First-principles data

Compound & Space group & System & Method & Remark & Result \\
\hline
α-quartz silica & - & S–Na complex (S$_{O}$–Na$_{i}$), in its lowest form at each charge & HSE06 & the supercell may bias an open shell's anisotropy; not checked against measurements & lowest principal value of the force dipole tensor at defect charge q = 0 (positive when it dilates the crystal) -0.2 eV; second-largest principal component of the elastic dipole tensor for charge state 0 (positive if the defect expands the lattice) 9.2 eV; largest principal value of the elastic dipole tensor in charge state 0 (positive for lattice expansion) 14.7 eV \\
wurtzite aluminum nitride & - & Sc–H complex (Sc$_{Al}$–H$_{i}$), in its lowest form at each charge & HSE06 & not checked against measurements & lowest eigenvalue of the elastic dipole tensor in charge state +1, with the Fermi level at the VBM (positive for lattice expansion) 9.0 eV; middle eigenvalue of the elastic dipole tensor, charge state +1, E$_{F}$ at the valence band maximum (positive for lattice expansion) 10.4 eV; highest principal component of the elastic dipole tensor, P$_{max}$ (charge state +1, Fermi level at the valence band maximum, positive for expansion of the host) 14.8 eV \\
HfO2 & Pca21 & N on O's site next to Sr on Hf's site, in its lowest form at each charge & r2SCAN & the supercell may bias an open shell's anisotropy; not checked against measurements & lowest principal value of the force dipole tensor at defect charge q = 0 (positive when it dilates the crystal) 17.9 eV; second-largest principal component of the elastic dipole tensor for charge state 0 (positive if the defect expands the lattice) 21.4 eV; largest principal value of the elastic dipole tensor in charge state 0 (positive for lattice expansion) 27.6 eV \\
monoclinic zirconia & - & C–Cl complex (C$_{O}$–Cl$_{O}$), in its lowest form at each charge & r2SCAN & not checked against measurements & lowest eigenvalue of the elastic dipole tensor in charge state +3, with the Fermi level at the VBM (positive for lattice expansion) -1.3 eV; middle eigenvalue of the elastic dipole tensor, charge state +3, E$_{F}$ at the valence band maximum (positive for lattice expansion) 12.7 eV; highest principal component of the elastic dipole tensor, P$_{max}$ (charge state +3, Fermi level at the valence band maximum, positive for expansion of the host) 18.9 eV \\
alpha-alumina & R$\bar{3}$c & Y–Y complex (Y$_{Al}$–Y$_{Al}$), in its lowest form at each charge & r2SCAN & not checked against measurements & lowest principal value of the force dipole tensor at defect charge q = 0 (positive when it dilates the crystal) 25.2 eV; second-largest principal component of the elastic dipole tensor for charge state 0 (positive if the defect expands the lattice) 48.4 eV; largest principal value of the elastic dipole tensor in charge state 0 (positive for lattice expansion) 50.5 eV \\